{"formula": "TiMnIr4Al2", "sg": "P4/mmm", "xc": "r²SCAN+rVV10", "ΔHf [eV per atom]": -0.92}
{"formula": "Ni9Ga", "sg": "P4/m", "xc": "DFT (PBE)", "ΔHf [eV per atom]": -0.10}
{"formula": "alpha-LaB3O6", "case": "spin-unpolarized", "xc": "r²SCAN+rVV10", "ΔHf [eV per atom]": -3.02}
{"formula": "Y2ScGe2", "sg": "P4/mbm", "xc": "r2SCAN meta-GGA", "ΔHf [eV per atom]": -0.93}
{"formula": "Y2CI", "sg": "P-3m1", "xc": "r²SCAN+rVV10", "ΔHf [eV per atom]": -0.89}
{"formula": "Li2MgTi2O6", "sg": "C2/m", "xc": "r2SCAN meta-GGA", "ΔHf [eV per atom]": -3.02}
{"formula": "Tl2Pt3S4", "sg": "P42/m", "xc": "r²SCAN+rVV10", "ΔHf [eV per atom]": -0.46}
{"formula": "Ba2ZnSi3", "sg": "Fmmm", "xc": "r2SCAN meta-GGA", "ΔHf [eV per atom]": -0.50}